Calculated properties

hexagonal La2O3 in P-3m1, Al on La's site next to a vacancy of O, charge -2, spin 1, on the O site with 4 La at a mean 2.39 Å, about C1 symmetry, nucleus: La with 6 O at 2.38 to 2.84 Å, with the most spin by r2SCAN on HSE06 geometries (remark: hardly checked against measurements for such a metal; the ground state is unsure; probably depends on the cell's size; the orbital term is left out, and may be large; the isotropic part lacks core polarization) -> ¹³⁹La Fermi contact hyperfine coupling 47.7 MHz, anisotropic ¹³⁹La hyperfine coupling constant b (A∥ = a + 2b) 6.83 MHz